compound; symmetry; case; theory; remark; E_form [eV]
AgLa4Mg3; P4/mmm, tetragonal; neutral Va(La) defect (8-fold site), supercell size: 32 atoms, reference: pure elements; r²SCAN; doubtful; 1.7
O3PtSr; Cmcm, orthorhombic; neutral H(i) defect, supercell size: 30 atoms, reference: pure elements; TM; doubtful: it includes the strain energy of another functional's geometry; 0.8
NiAgCu4Al2; R3m; neutral Al-on-Ni antisite, 32-atom cell, from the pure elements; r2SCAN+rVV10; -; 0.3
Hf6PtTe2; P31m, trigonal; neutral Hf(Te) defect, supercell size: 27 atoms, reference: pure elements; r²SCAN; -; 2.3
Ag5Al3; P-4m2; neutral Ag vacancy (site 1 of 4), 32-atom cell, Ag-rich; GGA-PBEsol; -; 0.8
As3Pd2Sr3; P21/m, monoclinic; neutral As(Pd) defect, supercell size: 32 atoms, reference: pure elements; PET-OMat-S (machine-learned potential); -; 0.9
CuGaPt2; I4/mmm, tetragonal; neutral Va(Cu) defect, supercell size: 32 atoms, reference: pure elements; GGA-PBEsol; -; 0.7
B2 InYb; -; neutral Xe(i) defect, supercell size: 32 atoms, reference: pure elements; r²SCAN; doubtful; 6.8
K2O3Pb2; I213, cubic; neutral O(i) defect, supercell size: 28 atoms, reference: pure elements; DFT-LDA; doubtful: it includes the strain energy of another functional's geometry; -0.7
CuNi3Ti2; P-3m1, trigonal; neutral Ni(Ti) defect, supercell size: 36 atoms, reference: pure elements; vdW-DF2; doubtful: it includes the strain energy of another functional's geometry; -0.3
TiNbWRu; Pmmm; neutral Nb-on-Ru antisite, 32-atom cell, from the pure elements; GGA-PBEsol; -; 1.2
Co8NbZr3; Cm, monoclinic; neutral Zr(Co) defect (site 4 of 4), supercell size: 36 atoms, reference: pure elements; HSE; doubtful: it includes the strain energy of another functional's geometry; -0.6
V2W2CN3; Fmm2; neutral W vacancy, 24-atom cell, from the pure elements; r²SCAN; -; 2.5
AlN; R3m, rhombohedral; neutral Va(N) defect (site 1 of 5), supercell size: 70 atoms, chemical potential limit: N-rich; r2SCAN+D4; doubtful: it includes the strain energy of another functional's geometry; 6.7
MgCd2ZnO4; P1; neutral Mg vacancy, 32-atom cell, from the pure elements; vdW-DF2; doubtful: it includes the strain energy of another functional's geometry; 8.8
MgCdZn2O4; I-42m; neutral Mg-on-Zn antisite, 32-atom cell, from the pure elements; HSE; doubtful: it includes the strain energy of another functional's geometry; -2.4
Hf3ZrC4; P4/mmm; neutral Zr vacancy, 32-atom cell, from the pure elements; GGA-PBEsol; -; 9.4
La2AsSe; P4/mmm; neutral Se interstitial, 32-atom cell, from the pure elements; vdW-DF3-opt1; -; 1.2
Ge11Sn; C222, orthorhombic; neutral Ge(i) defect, supercell size: 24 atoms, chemical potential limit: Sn-rich; HSE; doubtful: it includes the strain energy of another functional's geometry; 4.0
Fe2RhZr3; P4/mmm, tetragonal; neutral Va(Zr) defect (next to 8 Fe and 6 Zr), supercell size: 24 atoms, reference: pure elements; HSE; doubtful: it includes the strain energy of another functional's geometry; 1.6
NiPd2Sc; P4/mmm, tetragonal; neutral Pd(Ni) defect, supercell size: 32 atoms, reference: pure elements; PET-OMat-S (machine-learned potential); -; -0.6
Ga2Pd9Ta; P4/mmm, tetragonal; neutral Pd(Ga) defect, supercell size: 48 atoms, reference: pure elements; r²SCAN; -; 2.1
Al3As4In3P2; P3m1, trigonal; neutral As(In) defect (site 2 of 3), supercell size: 48 atoms, reference: pure elements; GGA-PBEsol; -; 1.5
MgAgF4; P21/c; neutral Ag vacancy, 24-atom cell, from the pure elements; PET-MAD-S 1.6 (machine-learned potential); -; 3.1